Calculated properties

Formula; Space group; Functional; Result
WHfS3Te; P3m1; PBE+D3(BJ); density of states within about 0.2 eV of the Fermi level 0.390 states/eV per atom
Mn3CoNi8 intermetallic; P4/mmm; SevenNet-l3i5 (machine-learned potential); elastic constant C44 108.9 GPa
ordered Mg0.5Cd0.5Se; R3m; GGA-PBE; lowest optical phonon at the zone centre (negative if imaginary) 44.60 cm⁻¹
Fe5Ni; P-3m1; GGA-PBE; "density of states within about 0.2 eV of the Fermi level 1.053 states/eV per atom; spin polarisation near the Fermi level -60.91 %; largest spin moment on one atom 2.556 μB"